Formula & Space group & System & Functional & Result \\
\hline
CdZn$_{5}$S$_{6}$ & P3m1 & neutral $\mathrm{V_{S}}$ center (site 4 of 6), 36 atoms/cell & HSE06@PBE & computed largest energy gap near the Fermi level 2.172 eV; computed energy gap between occupied and unoccupied states 2.172 eV \\
Sc3In3Ga2BAl3N12 & P3 & - & DFT-PBEsol & volume 12.2 Å^3/atom \\
YScInN$_{3}$ & - & (010) film, film thickness ~7 Å, plane indexed on the ordered lattice, Ga replacing the outermost Y atoms & DFT-PBE & E$_{vac}$ − E$_{CBM}$ 4.26 eV \\
zinc oxide (ZnO) & - & (10$\bar{1}$0) face, film thickness 11.2 Å & DFT-PBEsol & avg. NN distance r$_{NN}$ 1.917 Å; film thickness t from the outermost nuclear positions 9.350 Å; minimum interatomic distance 1.843 Å \\